Calculated properties

Task: estimate the DFT (PBE) result for C49 hafnium disilicide in Cmcm.
Answer: E_form -0.56 eV/atom

Q: What does MACE-MPA-0 (machine-learned potential) give for TaNbN in P4/nmm?
A: The E_form is -0.74 eV/atom.

Q: What does AM05 give for Rb2N2O3S3 in Pm?
A: The E_form is -0.61 eV/atom.

Task: estimate the PET-MAD-S 1.6 (machine-learned potential) result for Ti2Nb3N5 in P-6m2.
Answer: E_form -1.52 eV/atom